Simulation summary

We ran PBEsol on HSE06 geometries on a pair made of a P-on-Si substitution and a P-on-Si substitution in sinoite (disilicon dinitride oxide) (charge -1, spin 1/2, about C1 symmetry, nucleus: P with 1 O at 1.62 Å and 1 N at 1.73 Å, part of the defect and with the most spin) (remark: this charge is never the stable one) and found that its atomic spin population (Voronoi partitioning) is 0.644 electrons.

We ran DD-PBE0 on HSE06 geometries on a pair made of a Nb-on-Zr substitution and a F-on-O substitution in baddeleyite (zirconium(IV) oxide) (charge +1, spin 1/2, on the O site with 3 Zr at a mean 2.09 Å, about C1 symmetry, nucleus: Zr with 7 O at 2.05 to 2.26 Å, 3.4 Å from the atom with the most spin) and found that its atomic spin population (Voronoi partitioning) is 0.003 electrons.

When a pair made of a substitutional Zn dopant and a substitutional Pt dopant in elemental silicon (Si) (charge -1, spin 1/2, about Cs symmetry, nucleus: Pt with 3 Si at 2.32 to 2.34 Å and 1 Zn at 2.54 Å, part of the defect and with the most spin) is calculated with HSE06 (remark: sensitive to the k-mesh), the atomic spin population (Voronoi partitioning) is 0.233 electrons, the atomic s spin population ρ_s (PAW sphere) is -0.001 electrons, the integrated p spin density inside the atomic PAW sphere is 0.024 electrons and the atomic d spin population ρ_d (PAW sphere) is 0.094 electrons.

We ran HSE06 on a Ni-on-Sn substitution in rutile tin(IV) oxide (charge -2, spin 1, about D2h symmetry, nucleus: Sn with 6 O at 2.01 to 2.09 Å, 3.68 Å from the atom with the most spin, mean of 4 alike) and found that its atomic spin population (Voronoi partitioning) is 0.002 electrons, its atomic s spin population ρ_s (PAW sphere) is 0.002 electrons and its integrated p spin density inside the atomic PAW sphere is 0.001 electrons.